Within PBEsol, zinc-blende MgSe in F-43m (+3% biaxial strain in the (001) plane, other dimensions held) (remark: without LO-TO splitting) is found to have a highest-frequency Γ mode without LO–TO splitting of 247 cm^-1. Within HSE06, Ti3Mn2Pd in P4/mmm (at the lattice parameters of Hf3Mn2Pd) (remark: without LO-TO splitting) is found to have a highest-frequency Γ mode without LO–TO splitting of 312 cm^-1. Within HSE06, BaCdO2 in P3121 (remark: without LO-TO splitting) is found to have a highest-frequency Γ mode without LO–TO splitting of 550 cm^-1. Within PET-OMat-S (machine-learned potential), Sc3ZnAl3Si2 in P-62m (remark: without LO-TO splitting) is found to have a highest-frequency Γ mode without LO–TO splitting of 338 cm^-1. Within MACE-MPA-0 (machine-learned potential), ordered AlAs0.2Sb0.8 in R3m (remark: without LO-TO splitting) is found to have a highest-frequency Γ mode without LO–TO splitting of 318 cm^-1. YAlO2S in P4mm was studied in MACE-MPA-0 (machine-learned potential) (remark: without LO-TO splitting), where its highest-frequency Γ mode without LO–TO splitting equals 601 cm^-1. Within PET-OMat-S (machine-learned potential), L10 MnNi in P4/mmm (remark: without LO-TO splitting) is found to have a highest-frequency Γ mode without LO–TO splitting of 243 cm^-1. ordered Rb0.5K2.5P in P3m1 ((0001) plane strained biaxially by +0.75%) was studied in PET-OMat-S+D3(BJ) (machine-learned potential) (remark: without LO-TO splitting), where its highest-frequency Γ mode without LO–TO splitting equals 173 cm^-1. Within HSE06, ordered CdS0.4Se0.6 in R3m ((0001) plane strained biaxially by +1%) (remark: without LO-TO splitting) is found to have a highest-frequency Γ mode without LO–TO splitting of 287 cm^-1. Within vdW-DF-C09, PtCu2 in P-3m1 (remark: without LO-TO splitting) is found to have a highest-frequency Γ mode without LO–TO splitting of 260 cm^-1. FePdCu2 in P4mm (+2% uniaxial strain along [100]) was studied in r²SCAN (remark: without LO-TO splitting), where its highest-frequency Γ mode without LO–TO splitting equals 252 cm^-1. HfFeIrIn in F-43m ((110) plane strained biaxially by +2.4%) was studied in PBEsol (remark: without LO-TO splitting), where its highest-frequency Γ mode without LO–TO splitting equals 216 cm^-1. Within MACE-MPA-0 (machine-learned potential), Ba4PO in P2/m (remark: without LO-TO splitting) is found to have a highest-frequency Γ mode without LO–TO splitting of 208 cm^-1. Within HSE06, Na2CuTaS4 in I-42m (remark: without LO-TO splitting) is found to have a highest-frequency Γ mode without LO–TO splitting of 434 cm^-1. K2PbSTe in P2_1/m was studied in PBEsol (remark: without LO-TO splitting), where its highest-frequency Γ mode without LO–TO splitting equals 285 cm^-1. Within SevenNet-l3i5 (machine-learned potential), V2CSn MAX phase (remark: without LO-TO splitting) is found to have a highest-frequency Γ mode without LO–TO splitting of 554 cm^-1.